Computed values

When the band of the rock of PH2 bonded to Si (one mode per cell) at the reacting site after the step PH3(g) → PH2* + H* (at the two atoms of one dimer (bare Si and bare Ge)) on clean, 2×1-reconstructed (001) face of silicon (lateral cell size 2.4 nm²) is calculated with rev-vdW-DF2 (remark: not checked against measurements; the product may have lower forms), the IR intensity per cell from the dynamic dipole normal to the surface is 2.1 km/mol.